HSE06 on r²SCAN+rVV10 geometries gives a free-standing (110) film of 6 cation layers cut from tetragonal (P42/nmc) HfO2 (indexed on a 3.6 × 3.6 × 5.2 Å cell, 1×2 cell, bare, held to its symmetry) (remark: this method missed its lab check; keeps its phase only while its symmetry is held; the k-mesh can miss a band edge) an IP (bulk VBM, average of both sides) of 9.31 eV.

one-shot HSE06 on r²SCAN+rVV10 orbitals and geometries gives a free-standing (111) film of 5 cation layers cut from polar orthorhombic (Pca21) Hf0.5Zr0.5O2 (polar axis c, Hf and Zr in alternate planes, with 4 H2O taken up on each face and 1 × (H⁺ taken off on the positive face and H⁺ added on the negative face) per 45 Å² cell) (remark: not checked against measurements; some molecules are loosely bound and turn easily; sensitive to the arrangement of H; the k-mesh can miss a band edge) an IE (positive polar face) of 6.75 eV, an ionisation energy at the polarisation's negative face of 6.07 eV, an E_vac − E_CBM at the positive polar face of 1.19 eV, a P− surface electron affinity of 0.51 eV and a computed energy gap (counting any surface states) of 5.56 eV.

one-shot HSE06 on r²SCAN+rVV10 orbitals and geometries gives a t-ZrO2 (101) slab in vacuum (P42/nmc, 5 cation layers) (indexed on a 3.6 × 3.6 × 5.2 Å cell, with 4 × (O replaced by 2 F) on each face per 45 Å² cell) (remark: not checked against measurements; it may have no barrier to the lower form; only metastable; the k-mesh can miss a band edge) an ionisation energy I (mean of top and bottom faces) of 8.98 eV, an EA (average of both surfaces) of 3.40 eV and a computed energy gap (counting any surface states) of 5.58 eV.